## F at the Σ9 symmetric tilt grain boundary with [1-10] tilt axis and (114) habit plane in fcc Rh, area per solute atom of 1.23 nm²
r²SCAN results
remark: not checked against measurements; the host has moments that may be an artifact; the fracture surfaces are metastable
free-surface segregation energy from a substitutional site in bulk Rh (negative if bound) (solute at its most stable site on either fracture surface): -4.30 eV

## Ti at the coincidence interface between Rh(111) and Ti-terminated TiN(111), 1.00 nm² of interface per solute atom, surface cell ratio 16:13, relative rotation 13.9°, residual TiN strain -0.4% / -0.4%
r²SCAN results
remark: not checked against measurements; an idealized interface, with no sites tried inside the TiN; the conductor would break within itself first
free-surface segregation energy from a substitutional site in bulk Rh (negative if bound) (solute on the Rh fracture surface): -0.32 eV

## Al at the coincidence interface of Rh(111) with Al-terminated α-Al2O3(0001), 0.75 nm² of interface per solute atom, surface cell ratio 3:1, relative rotation 30°, residual Al2O3 strain -2.2% / -2.2%
r²SCAN results
remark: not checked against measurements; an idealized interface, with no sites tried inside the Al2O3; the cell's two interfaces act on each other across the thin layer; the host has moments that may be an artifact
free-surface segregation energy from a substitutional site in bulk Rh (negative if bound) (solute on the Rh fracture surface): -0.32 eV

## F at the Rh(111)/β-Si3N4(0001) coincidence interface, 1.56 nm² of interface per solute atom, surface cell ratio 25:3, relative rotation 30°, residual Si3N4 strain 2% / 2%
r²SCAN results
remark: not checked against measurements; an idealized interface, with no sites tried inside the Si3N4; the host has moments that may be an artifact; may not be fully relaxed
free-surface segregation energy from a substitutional site in bulk Rh (negative if bound) (solute on the Rh fracture surface): -3.74 eV